DFT results

With r²SCAN, we obtain for the Mo (bcc) grain boundary (Σ3, twist, (110) plane) with Ar solute (most open Mo substitutional site, solute coverage 1/0.84 nm⁻²) (remark: this method missed its lab check) an impurity segregation energy with respect to the substitutional position in bulk Mo (negative = attractive) of 0.00 eV.